crystal; space group; system; method; remark; result
hafnon (hafnium silicate); -; C replacing Si; DD-RSH-CAM; -; "(0/2-) defect level above the top of the valence band 6.74 eV; (0/2-) defect level below the bottom of the conduction band 2.12 eV"
rhombohedral yttrium oxyfluoride; -; W replacing Y; DD-RSH-CAM; "spin-orbit coupling matters here, and is left out; less sure for a partly filled d or f shell; the host's gap may be too wide"; "(-/2-) defect level above the top of the valence band 6.64 eV; (-/2-) defect level below the bottom of the conduction band 1.89 eV"
gallium nitride; -; F replacing N, spin magnetic moments of 1 and 0 μB in charge states +1 and 0, respectively; DD-r²SCAN; one charge is never the lowest (negative U); "(+/0) defect level above the top of the valence band 2.75 eV; (+/0) defect level below the bottom of the conduction band 0.94 eV"
Ba dissolved interstitially in low-k organosilicate glass (SiCOH) with two CH3 groups for every three Si; -; energetically preferred site of each cell, arithmetic mean over cells; r²SCAN+rVV10 on r²SCAN geometries; "not checked against measurements; the glass is a bond-switching model"; (2+/0) defect level above the top of the valence band 4.04 eV
cubic diamond (carbon); -; N at an interstitial site; DD-RSH-CAM; "a lower state may be missing; this method missed its lab check"; "(+/0) defect level above the top of the valence band 0.90 eV; (+/0) defect level below the bottom of the conduction band 4.66 eV; (0/-) defect level above the top of the valence band 4.13 eV; (0/-) defect level below the bottom of the conduction band 1.43 eV"
ScAl7N8; Cm; interstitial P, an ordered alloy; HSE06 hybrid DFT; "a lower state may be missing; the guest may have taken a host atom's site; an unsure finite-size correction; the host's gap may be too narrow; this method missed its lab check"; "(5+/3+) defect level above the top of the valence band 1.33 eV; (5+/3+) defect level below the bottom of the conduction band 4.05 eV"
ferroelectric orthorhombic hafnia; -; Ta replacing Hf, spin magnetic moments of 1 and 2 μB in charge states 0 and -1, respectively; HSE06 hybrid DFT; -; "(0/-) defect level above the top of the valence band 5.17 eV; (0/-) defect level below the bottom of the conduction band 0.92 eV"
P on S's site in free-standing monolayer 1T-HfS2; -; -; HSE06 hybrid DFT; such values missed their lab check; "(+/-) defect level above the top of the valence band 0.82 eV; (+/-) defect level below the bottom of the conduction band 1.37 eV; vacuum-referenced (+1/-1) charge transition level -6.24 eV"
Janus 2H WSSe monolayer (no substrate) with substitutional S_W; -; -; r²SCAN+rVV10 + SOC; such values missed their lab check; "(+/0) defect level above the top of the valence band -0.15 eV; (+/0) defect level below the bottom of the conduction band 1.73 eV; vacuum-referenced (+1/0) charge transition level -5.58 eV; (0/-) defect level above the top of the valence band 1.11 eV; (0/-) defect level below the bottom of the conduction band 0.47 eV; vacuum-referenced (0/-1) charge transition level -4.31 eV"
2H-molybdenum disulphide; -; Pd replacing Mo; r²SCAN+rVV10 with HSE06 band edges; less sure for a partly filled d or f shell; "(+/0) defect level above the top of the valence band 0.14 eV; (+/0) defect level below the bottom of the conduction band 1.34 eV"
alpha-aluminium fluoride; R-3c; W replacing Al; r²SCAN with HSE06 band edges; "spin-orbit coupling matters here, and is left out; less sure for a partly filled d or f shell; an unsure finite-size correction; a charge may not be stable; the host's gap may be too narrow"; "(-/2-) defect level above the top of the valence band 9.95 eV; (-/2-) defect level below the bottom of the conduction band 0.57 eV"
ordered Hf0.5Zr0.5O2; P-1; B replacing O, ordered alloy, Wyckoff position 2i with 1 Hf, 2 Zr and 1 O neighbors at an average distance of 2.20 Å; r²SCAN with HSE06 band edges; "an unsure finite-size correction; the host's gap may be too narrow"; "(5+/3+) defect level above the top of the valence band 3.01 eV; (5+/3+) defect level below the bottom of the conduction band 2.37 eV"